Computed values

Crystal  Space group  Method  Product of resistivity and electron mean free path along the least favourable axis [×10⁻¹⁶ Ω m²]  Current spin polarization [%]
tetragonal Fe4 Si4 Y1 Zr1  P4/mmm  r2SCAN  20.0  37